* Li7VN4 (P42/nmc): M08-SO computed widest gap near the Fermi level 6.089 eV, computed gap between filled and empty levels 6.089 eV
* Sr₄SnO₆ (R3̄c): DD-RSH-CAM computed widest gap near the Fermi level 6.214 eV, computed gap between filled and empty levels 6.214 eV
* Hg2Zn3Te5 (Cm), Li substituting for Hg (site 1 of 2), 1 in 6: HSE06 computed widest gap near the Fermi level 1.203 eV, computed gap between filled and empty levels 0.000 eV
* ZrSnS3Se (Cm), neutral S vacancy (site 3 of 3), 36-atom cell: HSE06+D3(BJ) computed widest gap near the Fermi level 0.510 eV, computed gap between filled and empty levels 0.000 eV